Q: What does PBE give for cubic perovskite SrSnO3 (remark: doubtful)?
A: The hole conductivity effective mass (directional harmonic mean) is 1.008 m_e.

Q: What does r2SCAN+rVV10 give for Na3PaF8 [I4/mmm] (remark: doubtful)?
A: The hole conductivity effective mass (directional harmonic mean) is 2.828 m_e.

Q: What does PBEsol give for GaAlN2 [P3m1] (biaxially strained by +1.6% in the (0001) plane) (remark: doubtful: two programs disagree under PBEsol)?
A: The hole conductivity effective mass (directional harmonic mean) is 0.768 m_e.

Task: estimate the PBE result for Zn5S3Se2 [Cm] (+2% [001] uniaxial strain).
Answer: hole conductivity effective mass (directional harmonic mean) 0.308 m_e, E_strain 2.632 meV atom⁻¹ and uniaxial stress σ (positive in tension) 2.050 GPa